Calculated properties

intermetallic Ti2Cu3Ag3 (P21/m), 2/2 SL
functional: PET-MAD-S 1.6 (machine-learned potential)
K0: 119 GPa